Simulation summary

- Cu₂MgSiSeTe₃ in Cm: MACE-MPA-0 (machine-learned potential) (remark: without LO-TO splitting) highest phonon wavenumber at q = 0 (without LO–TO splitting) 340 1/cm
- TlYSSe in P6̄m2, ε = -3.6% along [0001], all other strain components zero: r2SCAN lowest optical phonon frequency at Γ (imaginary shown as negative) 38.91 1/cm, mean clamped-ion dielectric constant 7.095, long-wavelength index of refraction (isotropic average) 2.664, optical anisotropy Δn (ne − no) 0.105